DFT results

Formula, Space group, Method, Result
Zr2TaIn, P4/mmm, r2SCAN meta-GGA, average Zr Bader charge 0.95 e; average Ta Bader charge -0.91 e; average In Bader charge -1.00 e
NaBaInSe3, Cmcm, r2SCAN+rVV10, conduction-band effective mass 0.31 mₑ
K3PaTa2O9, P-3m1, r2SCAN + spin-orbit coupling, r2SCAN Eg w/ SOC 3.25 eV
orthorhombic HfZrTiIr, Imm2, r2SCAN meta-GGA, 5d orbital population per Ir atom (occupied states) 7.9; occupied Ir 5d band center relative to the Fermi level -3.40 eV